Calculated properties

Hf2TiS6 (C2/m, No. 12), Cl_S, site 4i at 0.37 0 0.98, in the growth that favours it most | r2SCAN+rVV10 with HSE06 band edges (remark: further charges may be stable) | formation energy with Fermi level in mid gap: -0.19 eV